Calculated properties

r²SCAN+rVV10 predicts that a surface Ge atom (bonded to H and 2 Ge, and to O of the adsorbate; 0.1 Å above the adsorbate-free surface's top heavy atom; one of 2 alike) beside reacted O2 (inserted into a surface Ge-Ge bond) on (2×1)-reconstructed Ge(100) surface with each dimer atom capped by one H (adsorption density 0.78 nm⁻²) (remark: other products may be lower) has a Ge–H bond length of 1.54 Å, a minimum Ge–Ge bond length of 2.43 Å, a d_max(Ge–Ge) of 2.45 Å and a germanium–oxygen bond distance to the adsorbate of 1.83 Å.